Simulation summary

## diamond cubic Si in Fd-3m, boron-nitrogen pair (B(Si)–N(Si)), charge -1, spin 1/2, about C3v symmetry, nucleus: Si with 4 Si at 2.35 to 2.36 Å, 3.42 Å from the atom with the most spin, mean of 3 alike
HSE results
remark: sensitive to the k-mesh
Voronoi atomic spin population ρ: 0.031 electrons
s-orbital spin population in the atom's PAW sphere: 0.006 electrons
spin-up minus spin-down p occupation in the atom's PAW sphere: 0.006 electrons
Nd↑ − Nd↓ in the atom's PAW sphere: 0.001 electrons